Within r2SCAN, monoclinic rubidium cyanate [Cm] is found to have an electronic permittivity by r2SCAN of 2.33.

Within r2SCAN, tetragonal Li3AlCrN4 [P-42m] is found to have a density of 3.00 g/cm³ and a cohesive energy of 4.08 eV/atom.

Within r²SCAN+U, rhombohedral La2AlCrO6 [R-3] is found to have a volume of 11 Å³/atom.

MgMnFeF6 [C2/m] was studied in r²SCAN+U, where its volume equals 12 Å³/atom.

cubic Ti2TcMn [Fm-3m] was studied in PBEsol, where its volume equals 14 Å³/atom.

Within r2SCAN, cubic arsenic pentachloride [P-43m] is found to have a calculated band gap of 1.6 eV.

hexagonal ZrRhSn [P-62m] was studied in r2SCAN, where its volume equals 19 Å³/atom.

Within r2SCAN, orthorhombic Sr2Fe3O6I [Fmm2] is found to have a volume of 19 Å³/atom.

Within r²SCAN+U, GaCrO2 [R-3m] is found to have a net magnetic moment of 0.0 μB/atom.

orthorhombic Mg3Mn2Cr2Se7 [Immm] was studied in r²SCAN+rVV10, where its net magnetic moment equals 0.0 μB/atom.

rhombohedral Na7Mn2Cl8F3 [R-3m] was studied in a learned potential, on a structure that the potential relaxed and DFT didn't, where its volume by a learned potential, on a structure that it relaxed and DFT didn't equals 20.12 Å³ per atom, its formation energy by a learned potential, on a structure that it relaxed and DFT didn't equals -2.234 eV per atom and its energy above rivals by a learned potential, on a structure that it relaxed and DFT didn't equals 60 meV per atom.

cubic perovskite sodium zinc fluoride was studied in PBE, where its density equals 3.63 g/cm³, its energy above competing phases equals 67 meV/atom and its cohesive energy equals 3.56 eV/atom.

tetragonal Li2Mn2BiAs [P4/nmm] was studied in r²SCAN+rVV10, where its density equals 5.69 g/cm³ and its cohesive energy equals 3.14 eV/atom.

Within HSE06, tetragonal ordered Cs0.5Li0.5Br [P4/nmm] is found to have a calculated band gap of 5.3 eV.

monoclinic ordered CuFeTe0.5S1.5 [C2] was studied in PBEsol, where its calculated band gap equals 0.0 eV.

rhombohedral Ce2Co3Be [R-3m] was studied in PBE, where its bulk modulus equals 122 GPa.

matlockite-type strontium chlorofluoride was studied in PBE0, where its net magnetic moment equals 0.0 μB/atom.

rhombohedral Cs3Ag3Bi2 [R-3m] was studied in r²SCAN with spin-orbit coupling, where its band gap with spin-orbit coupling in r2SCAN equals 1.15 eV.

monoclinic MnGeO4 [P21/c] was studied in r²SCAN+U, where its density equals 5.69 g/cm³ and its energy above competing phases equals 0 meV/atom.

CsCu2CrSe4 [Ama2] was studied in r2SCAN, where its net magnetic moment equals 0.1 μB/atom.

Within PBE, BaPt2Ge2 [P4/nmm] is found to have a net magnetic moment of 0.0 μB/atom.

Within r²SCAN+U, NiMnF8 [Imm2] (remark: the magnetic order is undecided) is found to have a largest atomic moment of 2.35 μB, a magnetisation of 0.32 T and a lead of parallel spins over the best other order of 0.0 meV per magnetic atom.

tetragonal NaLaCuTe4 [P4/nmm] was studied in r2SCAN, where its density equals 6.08 g/cm³, its energy above competing phases equals 13 meV/atom, its cohesive energy equals 3.54 eV/atom and its states at Fermi level equals 0.37 per eV per atom.

RbK2OI [P4/mmm] was studied in HSE06, where its calculated least direct gap equals 1.97 eV.